Calculated properties

At the ωB97M-V without VV10//ωB97X-D3(BJ) level, gaseous MoO2(NEt2) (name: (diethylamido)dioxomolybdenum) (remark: not checked against measurements) shows a mean static electronic polarizability of 15.7 Å³. According to r2SCAN+rVV10, layered hexagonal AlN alloyed with La (16.7% of the cation sublattice), flat layers imposed (epitaxially strained to the (0001) plane of the wurtzite phase at +3% biaxial strain, single Al40La8N48 SQS) (remark: not checked against measurements) has an energy relative to the wurtzite film of 301.4 meV per formula unit. According to r2SCAN meta-GGA, an ordered alloy with Al substituting for 1 of 6 Ga atoms in GaN [P6_3mc, no. 186] (hexagonal wurtzite, P31m-symmetric Ga5AlN6 cell with no net charge, stretched along [0001], free of lateral and shear stress) has a true tensile stress (at 1% tensile strain) of 3.66 GPa, a true tensile stress (at 2.5% tensile strain) of 9.17 GPa, a true tensile stress (at 5% tensile strain) of 17.7 GPa, a true tensile stress (at 7.5% tensile strain) of 25.4 GPa, a true tensile stress (at 10% tensile strain) of 31.6 GPa and a true tensile stress (at 12.5% tensile strain) of 35.3 GPa. At the rev-vdW-DF2 level, adsorbed CH2CHOH on Pt(111) shows a shortest bond from adsorbate C to surface Pt of 2.10 Å, a C-H bond length within the adsorbate of 1.10 Å, a C-C bond length within the adsorbate of 1.49 Å, a C-O bond length within the adsorbate of 1.38 Å and a O-H bond length within the adsorbate of 0.98 Å. At the transition-state theory on optB88-vdW//r2SCAN+rVV10 level, the reaction Ru(tmm)(CO)3 → Ru(tmm)(CO)2* + CO* (Ru(tmm)(CO)3 = tricarbonyl(trimethylenemethane)ruthenium) at a full inhibitor layer of aniline (bound by aniline → C6H6N* + ½ H2; 1.9 per nm²), less one molecule per cell, on clean ruthenium (0001) surface (at a gas pressure of 10 Pa, in a 1.57 nm² simulation cell) (remark: not checked against measurements; with estimated vibrations) shows a Arrhenius activation energy of the reaction from the adsorbed state (250 °C) of 0.04 eV, a log10 of the rate constant of the reaction from the adsorbed state in s⁻¹ (250 °C) of 12.7, a log10 of the reverse rate constant in s⁻¹ (250 °C) of 10.8 and a log10 of the forward rate per site in s⁻¹, ignoring the reverse reaction (250 °C) of 4.2. At the transition-state theory on optB88-vdW//r2SCAN+rVV10 level, the reaction Hf(OiPr)4 → Hf(OiPr)3* + OiPr* (Hf(OiPr)4 = tetraisopropoxohafnium) at a full inhibitor layer of (dimethylamino)trimethylsilane (bound by SiMe3(NMe2) → SiC5H14N* + ½ H2; 2.0 per nm²) on clean tungsten (110) surface (at a gas pressure of 10 Pa, in a 1.48 nm² simulation cell) (remark: not checked against measurements; the inhibitors move aside, over an unknown barrier; with estimated vibrations) shows a log10 of the rate constant of the reaction from the adsorbed state in s⁻¹ (250 °C) of -17.9. According to rev-vdW-DF2, the elementary step SiF3N(CH3)2* → SiF2N(CH3)2* + F* on Si-terminated MoSi2(10-11) (hexagonal phase) (remark: not checked against measurements) has a reaction energy (each species adsorbed separately) of -0.66 eV. At the harmonic transition-state theory on RPBE//rev-vdW-DF2 level, the elementary step CH3CCH* + * → CH3CC* + H* on θ-CuAl2(001) with Al termination (remark: the surface itself rearranges) shows a log10 of the backward rate constant in s⁻¹ (300 °C, per site at unit coverages) of 7.8. According to HSE06 hybrid DFT, P on Ge's site next to interstitial F in zinc-blende SiGe [F-43m] (an ordered alloy, in its lowest form at each charge) (remark: not checked against measurements) has a lowest principal value of the elastic dipole (positive if it expands the crystal) (charge 0) of 1.1 eV, a middle principal value of the elastic dipole (positive if it expands the crystal) (charge 0) of 1.1 eV and a highest principal value of the elastic dipole (positive if it expands the crystal) (charge 0) of 1.4 eV. According to HSE06 on r2SCAN+rVV10 geometries, Ti-alloyed polar Pca2₁ HfO2 with Ti on 3.12% of cation sites (stress-free, single Hf31TiO64 special quasirandom structure, lowest-barrier path found without constraints for polarization reversal in 32 formula units) (remark: not checked against measurements) has a switching barrier of 70.6 meV per formula unit. According to r2SCAN ΔSCF on r2SCAN+rVV10 geometries, a Hf atom (in Cl3Hf; bonded to 3 Cl, and to 2 O of the surface) of the adsorbed product of the step O-H* + HfCl4 → O-HfCl3* + HCl on amorphous HfO2 with 6.7 OH per nm² (coverage 0.84 per nm²) (remark: its lab check passed, but had no case like this; one small patch, and a learned potential made the glass; the product may have lower forms; less sure for a transition metal in a compound) has a core-level Hf 4f7/2 binding-energy shift (relative to the substrate's own line) of 0.69 eV, an initial-state part of the Hf 4f7/2 shift (relative to the substrate's own line) of 0.37 eV and a final-state (screening) part of the Hf 4f7/2 shift (relative to the substrate's own line) of 0.32 eV. At the B3LYP-D4/C-PCM with no outer waters level, [WO(H2PO4)2(OH)2(H2O)] dissolved in water (distorted octahedral, singlet, ligand bound by 2 phosphoryl O, protonated at phosphoryl O ×4; ligand, in any protonation state: phosphate) shows a O-H bond length of the most positive H of 0.973 Å, a zero-point energy of 349.6 kJ/mol and a coordination number of W of 6.